Calculated properties

With PBEsol at r²SCAN's lattice, we obtain for the In-N pair (In(Zn)–N(Se)) in zinc-blende ZnSe (0 charge state, C_3v configuration) a mean bond length d_N–Zn from the defect N to its 3 nearest Zn atoms (64-atom host supercell, 1×1×1 k-mesh) of 1.993 Å.